{"formula": "single zirconium atom on free-standing graphene with a V2(555-777) defect", "xc": "RPBE on r2SCAN+rVV10 geometries", "remark": "the same calculation in r2SCAN+rVV10 missed its lab check; a lower state that displaces an atom of the sheet isn't counted", "E_sheet + E_free atom − E_sheet+atom at the most stable site [eV]": 3.59, "most favourable site energy, adatom on the perfect sheet taken as zero [eV]": -2.20}
{"formula": "Cu", "sg": "Fm-3m", "case": "Zr-Cl pair (Zr on Cu's site and Cl on Cu's site), 108-site supercell, 4.59 Å apart, on lattice sites 4.37 Å apart, sharing 2 host neighbours", "xc": "PBEsol on rescaled r2SCAN geometries", "remark": "the same calculation in r2SCAN missed its lab check on indium's pairs in Cu and Ag", "binding energy (positive for attraction) [eV]": 0.067}
{"formula": "Ta on free-standing pristine 1L h-BN under +6% biaxial strain (tensile)", "xc": "RPBE on r2SCAN+rVV10 geometries", "remark": "the same calculation in r2SCAN+rVV10 missed its lab check", "E_sheet + E_free atom − E_sheet+atom at the most stable site [eV]": 0.58, "energy at the top of the pass-through barrier, relative to the atom far from the sheet [eV]": 1.77}
{"formula": "lone niobium atom on a free-standing one-layer 1H-WSe2 membrane with a small pore of two neighbouring missing Se columns", "xc": "r2SCAN+rVV10", "remark": "this method missed its lab check", "E_sheet + E_free atom − E_sheet+atom at the most stable site [eV]": 6.13, "energy at the top of the pass-through barrier, relative to the atom far from the sheet [eV]": -4.79, "energy at the most stable site relative to bulk Nb [eV]": 0.63, "E_TS for penetration vs. bulk Nb [eV]": 1.97, "most favourable site energy, adatom on the perfect sheet taken as zero [eV]": -4.43, "energy relative to an adatom on the pristine sheet at the transition state for passing through [eV]": -3.09}
{"formula": "one Cr atom on defective free-standing monolayer 1H-MoS2 (a single V_S in the upper face) under 4% biaxial tension", "xc": "rev-vdW-DF2 on r2SCAN+rVV10 geometries", "remark": "the same calculation in r2SCAN+rVV10 missed its lab check", "E_sheet + E_free atom − E_sheet+atom at the most stable site [eV]": 3.16, "most favourable site energy, adatom on the perfect sheet taken as zero [eV]": -1.37}
{"formula": "single Zr atom on freestanding 1T-SnS2 monolayer with two S vacancies at nearest sites on opposite faces", "xc": "HSE06+rVV10 on r2SCAN+rVV10 geometries", "remark": "the same calculation in r2SCAN+rVV10 missed its lab check; a lower state that displaces an atom of the sheet isn't counted", "E_sheet + E_free atom − E_sheet+atom at the most stable site [eV]": 7.90, "most favourable site energy, adatom on the perfect sheet taken as zero [eV]": -1.74}
{"formula": "lone Se atom on free-standing monolayer h-BN with a hexagonal hole made by removing the six atoms of one ring", "xc": "rev-vdW-DF2 on r2SCAN+rVV10 geometries", "remark": "barely checked against measurements", "atomic binding energy at the strongest binding site (free-atom reference, exothermic positive) [eV]": 5.67, "energy of the most stable site referenced to the pristine-sheet adatom [eV]": -5.00}
{"formula": "one H atom on free-standing monolayer 1H-MoS2 with two S vacancies, one in each face and as close as they can be", "xc": "RPBE-D3(0) on r2SCAN+rVV10 geometries", "remark": "barely checked against measurements", "atomic binding energy at the strongest binding site (free-atom reference, exothermic positive) [eV]": 2.58, "E(adsorbed) − E(sheet) − ½E(H2), deepest site [eV]": -0.30, "energy of the most stable site referenced to the pristine-sheet adatom [eV]": -1.89}
{"formula": "NiSi", "sg": "Pnma", "case": "C-C pair (C off-centre on a vacant Ni site), MnP type structure, 96-site supercell, 1.56 Å apart, on lattice sites 2.65 Å apart, sharing no host neighbours, one C beside 3 Si, one C beside 3 Si and 1 Ni", "xc": "r²SCAN", "remark": "not checked against measurements; may include binding to the vacancy beside C; the interaction reaches far, so further shells and periodic images may matter", "binding energy (positive for attraction) [eV]": 1.269}
{"formula": "isolated Cd atom on a suspended pristine 1T-HfS2 monolayer", "xc": "r2SCAN+rVV10", "remark": "this method missed its lab check", "E_sheet + E_free atom − E_sheet+atom at the most stable site [eV]": 0.24, "energy at the most stable site relative to bulk Cd [eV]": 1.09}
{"formula": "one Ca atom on free-standing monolayer 1H-MoTe2 with one Mo vacancy", "xc": "r2SCAN+rVV10", "remark": "this method missed its lab check", "E_sheet + E_free atom − E_sheet+atom at the most stable site [eV]": 5.16, "energy at the top of the pass-through barrier, relative to the atom far from the sheet [eV]": -2.54, "energy at the most stable site relative to bulk Ca [eV]": -2.92, "E_TS for penetration vs. bulk Ca [eV]": -0.30, "most favourable site energy, adatom on the perfect sheet taken as zero [eV]": -3.77, "energy relative to an adatom on the pristine sheet at the transition state for passing through [eV]": -1.15}
{"formula": "Mo", "sg": "Im-3m", "case": "B-O pair (interstitial B and interstitial O), 108-site supercell", "xc": "r²SCAN", "remark": "not checked against measurements; the interaction reaches far, so further shells and periodic images may matter", "binding energy (most stable structure identified, positive for attraction and negative for repulsion) [eV]": 0.509}
{"formula": "one Y atom on free-standing monolayer 1H-MoSe2 with O in place of one Se of the upper face", "xc": "rev-vdW-DF2 on r2SCAN+rVV10 geometries", "remark": "the same calculation in r2SCAN+rVV10 missed its lab check", "E_sheet + E_free atom − E_sheet+atom at the most stable site [eV]": 3.33, "energy at the top of the pass-through barrier, relative to the atom far from the sheet [eV]": -0.61, "most favourable site energy, adatom on the perfect sheet taken as zero [eV]": -1.29, "energy relative to an adatom on the pristine sheet at the transition state for passing through [eV]": 1.43}
{"formula": "Ru", "sg": "P63/mmc", "case": "Cu-C pair (Cu on Ru's site and interstitial C), 96-site supercell, 4.48 Å apart, sharing 1 host neighbour, C beside 6 Ru", "xc": "r²SCAN", "remark": "not checked against measurements", "binding energy (positive for attraction) [eV]": 0.059}
{"formula": "Co", "sg": "Fm-3m", "case": "C-O pair (interstitial C and interstitial O), 108-site supercell, 2.58 Å apart, sharing 2 host neighbours, C beside 6 Co, O beside 6 Co, antiparallel moments", "xc": "PBEsol on rescaled r2SCAN geometries", "remark": "not checked against measurements", "binding energy (positive for attraction) [eV]": -0.192}
{"formula": "single Nb atom on free-standing monolayer 1H-MoSe2 with one Se of the top layer substituted by O", "xc": "HSE06+rVV10 on r2SCAN+rVV10 geometries", "remark": "the same calculation in r2SCAN+rVV10 missed its lab check; at its deepest site the atom has taken the place of one Mo, which it pushed off; a lower state that displaces an atom of the sheet isn't counted", "E_sheet + E_free atom − E_sheet+atom at the most stable site [eV]": 4.06, "most favourable site energy, adatom on the perfect sheet taken as zero [eV]": -1.79}